Simulation summary

## GaNi (space group P6/mmm)
r²SCAN results
calculated band-gap energy: 0.00 eV

## Cl$_6$KMoTl (space group P-31c)
r2SCAN+U+rVV10 results
average Bader charge of K: 0.87 e
average Bader charge of Tl: 0.79 e
average Bader charge of Mo: 2.02 e
average Bader charge of Cl: -0.61 e

## Sc3Se2S (space group Immm)
r²SCAN results
visible light transmittance of a 10 nm film: 66 %
spectral width of the hyperbolic regime: 0.19 eV
average interband contribution to Im(ε) in the 800–2500 nm range: 17

## orthorhombic Fr4ICl3 (space group Cmmm)
r2SCAN+rVV10 results
electron effective mass along [100]: 0.35 m_0
m$_e$* along b: 0.35 m_0
electron m* (∥ c): 0.36 m_0

## disulphur dichloride (space group Fdd2)
HSE06 results
calculated band-gap energy: 3.77 eV

## C$_2$GeNb$_4$S (space group P-6m2)
r²SCAN results
cell volume per atom: 14.1 Å3/atom

## V2MoRh (space group P4/mmm)
r²SCAN results
CIE L*: 84
CIE 1976 a* coordinate: 2
color parameter b*: 4
colour coordinate C* (CIELAB): 4

## CdCl$_6$Cs$_2$Li$_2$ (space group C2/m)
r2SCAN+rVV10 shifted to the HSE06 gap results
refractive index in the long-wavelength limit: 1.66
optical permittivity ε$_{opt}$: 2.76
index of refraction n for 589 nm light: 1.68
long-wavelength refractive-index anisotropy: 0.013
birefringence Δn at 589 nm: 0.014
Abbe number (ν$_d$): 45

## GeRu$_3$Ti$_2$ (space group Cmmm)
r²SCAN results
R(450 nm): 59 %
R(550 nm): 56 %
R(633 nm): 55 %
R(650 nm): 56 %

## Ca3PdGa3Sn2 (space group P-62m)
r²SCAN results
zz component of the Ca electric-field-gradient tensor in its principal axis system: -0.89 ×10²¹ V/m²
asymmetry parameter of the electric field gradient at Ca: 0.01
unsigned quadrupole coupling constant (QCC) of Ca: 0.881 MHz
highest Ca NQR frequency: 0.189 MHz
zz component of the Pd electric-field-gradient tensor in its principal axis system: -2.16 ×10²¹ V/m²
asymmetry parameter of the electric field gradient at Pd: 0.00

## K$_2$Li$_2$O$_4$Pd (space group C2/m)
HSE06 results
calculated smallest valence-to-conduction band separation at the same k-point: 2.86 eV
calculated band gap including spin-orbit coupling: 2.58 eV

## AuBaSb$_3$ (space group P2$_1$/m)
r2SCAN+rVV10 results
Fermi-level DOS including spin-orbit effects: 0.36 per eV per atom

## I$_4$K$_2$Ni (space group P-1)
r2SCAN+U+rVV10 results
mean K Bader volume: 23.0 Å3
mean Ni Bader volume: 15.2 Å3
mean I Bader volume: 53.0 Å3

## TaNi2Ru (space group P4/mmm)
r²SCAN results
zz component of the Ta electric-field-gradient tensor in its principal axis system: 2.84 ×10²¹ V/m²
asymmetry parameter of the electric field gradient at Ta: 0.00
unsigned quadrupole coupling constant (QCC) of Ta: 218 MHz
highest Ta NQR frequency: 46.7 MHz
zz component of the Ni electric-field-gradient tensor in its principal axis system: 2.46 ×10²¹ V/m²
asymmetry parameter of the electric field gradient at Ni: 0.10

## Cu$_3$MnO$_6$ (space group Cmmm)
r2SCAN+U results
average interband contribution to Im(ε) in the 800–2500 nm range: 8.3

## Fe$_2$Na$_4$O$_{12}$P$_3$ (space group R-3c)
r2SCAN+U results
B$_0$: 100 GPa

## Rh$_2$Si$_2$Th (space group I4/mmm)
r²SCAN results
R(450 nm): 45 %
R(550 nm): 48 %
R(633 nm): 49 %
R(650 nm): 49 %

## Li$_3$PaPu$_2$Te$_6$ (space group C2/m)
r2SCAN+rVV10 results
magnetization M: 1.00 μB per atom

## Ag$_8$BaPd$_4$ (space group I4/mmm)
r²SCAN results
mean Ba Bader volume: 24.2 Å3
mean Pd Bader volume: 18.0 Å3
mean Ag Bader volume: 18.4 Å3

## K2ZnSn2Se6 (space group P4/ncc)
HSE06 results
calculated band-gap energy: 2.48 eV
measured: K2ZnSn2Se6 (tetragonal): band gap = 1.71 eV

## Ca2SbO2Se2 (space group C2/m)
r²SCAN results
Ca 3d projected DOS at the Fermi level (states/eV per Ca atom): 0.063
Sb 5s projected DOS at the Fermi level (states/eV per Sb atom): 0.38
Sb 5p projected DOS at the Fermi level (states/eV per Sb atom): 0.030
O 2p projected DOS at the Fermi level (states/eV per O atom): 0.14
Se 4p projected DOS at the Fermi level (states/eV per Se atom): 0.24

## CaCu$_2$Ga$_4$Y (space group Amm2)
r²SCAN results
zz component of the Ca electric-field-gradient tensor in its principal axis system: 1.03 ×10²¹ V/m²
asymmetry parameter of the electric field gradient at Ca: 0.18
unsigned quadrupole coupling constant (QCC) of Ca: 1.01 MHz
highest Ca NQR frequency: 0.216 MHz
zz component of the Y electric-field-gradient tensor in its principal axis system: 3.26 ×10²¹ V/m²
asymmetry parameter of the electric field gradient at Y: 0.33

## Au$_3$MgSr$_3$ (space group C2/m)
r²SCAN results
nearest-neighbour bond length d(Mg–Au): 2.72 Å
first-neighbor distance r(Au–Au): 2.93 Å
nearest-neighbour bond length d(Sr–Au): 3.22 Å

## Ca$_2$F$_8$InNa (space group Pmmm)
r2SCAN shifted to the HSE06 gap results
photon energy hν at the 1 per micron onset of direct absorption: 7.14 eV
calculated blueshift of the absorption onset from the bandgap: 0.97 eV
photon energy hν at the 10 per micron onset of direct absorption: 7.95 eV
direct absorption coefficient at 589 nm: 0.00 per μm
maximum theoretical PV efficiency for a 0.5-micrometer-thick absorber (direct absorption only): 0.0 %